Calculated properties

orthorhombic iron diantimonide (FeSb2) (Pnnm, no. 58), (001) facet, film thickness 4.7 Å
functional: DFT-PBEsol
remark: doubtful
density of states within about 0.2 eV of the Fermi level: 1.117 states/eV per atom

orthorhombic Ti2HfCN2 (010) (Immm, no. 71), film thickness 8.8 Å
functional: DFT (r2SCAN)
density of states within about 0.2 eV of the Fermi level: 0.306 states/eV per atom

PdPb2 (I4/mcm), (101) surface, 6.8 Å film
functional: r²SCAN+SOC
remark: doubtful
density of states within about 0.2 eV of the Fermi level: 0.636 states/eV per atom

GaSe (P63/mmc), (10-10) surface, 13.1 Å film
functional: DFT-PBEsol
density of states within about 0.2 eV of the Fermi level: 0.353 states/eV per atom

tetragonal diiron boride (101) (I4/mcm, no. 140), film thickness 8.0 Å
functional: DFT-PBE
density of states within about 0.2 eV of the Fermi level: 0.784 states/eV per atom
spin polarisation near the Fermi level: -27.69 %
largest spin moment on one atom: 2.466 μB

rock-salt lanthanum antimonide (001) (Fm-3m, no. 225), film thickness 13.1 Å
functional: r²SCAN+D4
remark: doubtful
density of states within about 0.2 eV of the Fermi level: 0.046 states/eV per atom

cubic manganese metal (Mn) (Fm-3m, no. 225), (110) facet, film thickness 13.5 Å
functional: DFT (LDA)
remark: doubtful
density of states within about 0.2 eV of the Fermi level: 1.447 states/eV per atom

orthorhombic WIrO4 (Cmmm, no. 65)
functional: DFT (r2SCAN)
density of states within about 0.2 eV of the Fermi level: 0.249 states/eV per atom